compound & symmetry & case & functional & calculated energy gap [eV] & expt. \\
\hline
monoclinic La₂Ca₃Sb₃O₁₄ & C2/m & - & r²SCAN & 0.00 & - \\
perovskite RhLaO₃ & - & without spin polarization & r²SCAN & 0.84 & RhLaO3 (perovskite, Pnma): band gap 1.6 eV (approximate value) \\